Simulation summary

At the SevenNet-l3i5+D3(BJ) (machine-learned potential) level, ordered Mg0.25Zn0.75S (No. 31) shows a formation energy of -1.03 eV atom⁻¹.
At the MACE-MPA-0 (machine-learned potential) level, ordered Ga0.8Al0.2As (No. 82) shows a formation energy of -0.38 eV atom⁻¹.
According to r2SCAN+D3(BJ), Al6P5As (No. 8) (remark: doubtful: it includes the strain energy of another functional's geometry) has a formation energy of -0.71 eV atom⁻¹.
According to PET-OMat-S (machine-learned potential), the Au-Ag-Cu-In compound AuAg2CuIn12 (No. 25) has a formation energy of -0.01 eV atom⁻¹.
At the AM05 level, HfSi2O6 (C222) (remark: doubtful: it includes the strain energy of another functional's geometry) shows a formation energy of -2.84 eV atom⁻¹.
According to PW91, 2H-SiC (P63mc) (remark: doubtful: it includes the strain energy of another functional's geometry) has a formation energy of -0.28 eV atom⁻¹. As measured, SiC (3C, F-43m) has a formation enthalpy of -64 kJ/mol.
At the SevenNet-0 (machine-learned potential) level, Ti5Pt5Ge3Si2 (No. 160) shows a formation energy of -0.93 eV atom⁻¹.
At the PBEsol level, Sb3B5As8 (No. 6) (remark: doubtful: it includes the strain energy of another functional's geometry) shows a formation energy of 0.26 eV atom⁻¹.
At the PBE level, hafnium germanate (HfGeO4) (No. 65) shows a formation energy of -2.45 eV atom⁻¹.
According to PBE+U, GdFe4As12 (Im-3) has a formation energy of -0.36 eV atom⁻¹.
According to r2SCAN, PbHgSe2 (P-6m2) (remark: doubtful: it includes the strain energy of another functional's geometry) has a formation energy of -0.24 eV atom⁻¹.
At the MACE-MPA-0 (machine-learned potential) level, Sn3Pb4Si3 (Cm) shows a formation energy of 0.23 eV atom⁻¹.
According to PW91, Cu2GaAlO4 (P-3m1) has a formation energy of -1.71 eV atom⁻¹.
At the PBEsol level, Zr5Al2C3 (zirconium aluminum carbide) (No. 166) shows a formation energy of -0.77 eV atom⁻¹.
At the r2SCAN+rVV10 level, ordered In0.5Al1.5O3 (No. 8) (remark: doubtful: it includes the strain energy of another functional's geometry) shows a formation energy of -2.89 eV atom⁻¹.
At the LDA level, tantalum pentoxide (Ta2O5) (No. 55) shows a formation energy of -3.05 eV atom⁻¹. Experiment gives Ta2O5 (β, orthorhombic) a formation enthalpy of -2045.3 kJ/mol, or -3.0283 eV/atom.
According to r2SCAN, LiAuSb (lithium gold antimonide) (No. 215) has a formation energy of -0.25 eV atom⁻¹.
At the MACE-MPA-0+D3(BJ) (machine-learned potential) level, Ge3TiO8 (No. 12) shows a formation energy of -2.20 eV atom⁻¹.
At the optB88-vdW level, GST124 (GeSb2Te4) (No. 119) (remark: doubtful: it includes the strain energy of another functional's geometry) shows a formation energy of 0.00 eV atom⁻¹. When GeSb2Te4 (phase not stated) is measured, the formation enthalpy is -92 kJ/mol.
According to LDA, ZrNb4N5 (I4/mmm) has a formation energy of -1.58 eV atom⁻¹.
At the PBEsol level, ordered Hf0.5Ti0.5Si (No. 65) shows a formation energy of -0.55 eV atom⁻¹.
According to PET-MAD-S 1.6 (machine-learned potential), ordered Sc0.5In0.5N (No. 6) has a formation energy of -1.07 eV atom⁻¹.
At the RPBE level, NaLaRu2O6 (sodium lanthanum ruthenium oxide) (No. 121) (remark: doubtful: it includes the strain energy of another functional's geometry) shows a formation energy of -1.53 eV atom⁻¹.
At the PBE level, CsLaZr2Se6 (cesium lanthanum zirconium selenide) (No. 187) (remark: doubtful: it includes the strain energy of another functional's geometry) shows a formation energy of -1.41 eV atom⁻¹.